First-principles data

Task: estimate the rev-vdW-DF2 result for Mo((CH3)3CN)2(N(CH3)2)2 adsorbed on Mo(110) precovered with 4.6 CN per nm² (surface cell area 1.75 nm²) (remark: the surface itself rearranges; the layer rearranges into a higher form than its reference, and a lower one may exist).
Answer: nearest-neighbor distance from adsorbate Mo to surface Mo 2.67 Å, shortest N–Mo bond length between adsorbate and surface 1.96 Å, shortest C–Mo bond length between adsorbate and surface 2.67 Å, length of the longest C-C bond within the adsorbed species 1.55 Å, maximum Mo-N bond length within the adsorbate 2.19 Å and maximum C-N bond length within the adsorbate 1.50 Å